{"compound": "awaruite (Ni3Fe)", "system": "Nb substituting for Fe (Nb_Fe), 1-in-8 replacement", "method": "DFT-PBEsol", "substitution energy [eV]": -0.51}
{"compound": "rhombohedral Sb2Se2Te", "space_group": "No. 166", "system": "S substituting for Se (S_Se), 1-in-14 replacement", "method": "rVV10", "substitution energy [eV]": -0.08}
{"compound": "orthorhombic intermetallic IrCuAl2", "space_group": "No. 67", "system": "Zn substituting for Al (Zn_Al) (14-fold site), 1-in-24 replacement", "method": "SOGGA11", "remark": "doubtful: it includes the strain energy of another functional's geometry", "substitution energy [eV]": 0.61}
{"compound": "orthorhombic intermetallic Sr2Au3Zn4Al", "space_group": "No. 21", "system": "Hg substituting for Au (Hg_Au) (5-fold site), 1-in-9 replacement", "method": "DFT-r2SCAN", "substitution energy [eV]": 0.73}
{"compound": "rhombohedral nickel indium carbide Ni3InC", "space_group": "No. 166", "system": "N substituting for C (N_C), 1-in-7 replacement", "method": "DFT-HSE06", "remark": "doubtful: it includes the strain energy of another functional's geometry", "substitution energy [eV]": -0.52}
{"compound": "hexagonal intermetallic Nb2Mn3Rh", "space_group": "No. 194", "system": "Ru substituting for Rh (Ru_Rh), 1-in-6 replacement", "method": "DFT-HSE06", "substitution energy [eV]": 0.58}
{"compound": "orthorhombic intermetallic MgYRh", "space_group": "No. 62", "system": "Al substituting for Mg (Al_Mg), 1-in-8 replacement", "method": "DFT-r2SCAN", "substitution energy [eV]": -0.83}
{"compound": "trigonal VSn4S3Se7", "space_group": "No. 156", "system": "Bi substituting for Sn (Bi_Sn) (site 2 of 4), 1-in-12 replacement", "method": "r2SCAN+D3(BJ)", "remark": "doubtful: it includes the strain energy of another functional's geometry", "substitution energy [eV]": 1.16}